Compound & Space group & Case & Theory & Remark & Surface energy γ [J m-2] \\
\hline
(110) YbAu$_2$ surface & I4/mmm & film thickness 12.9 Å & SG4 & doubtful: it includes the strain energy of another functional's geometry & 0.76 \\
(11$\bar{2}$0) MgBeZnTe$_3$ surface & P3m1 & film thickness 10.6 Å & MS0 & doubtful: it includes the strain energy of another functional's geometry & 0.28 \\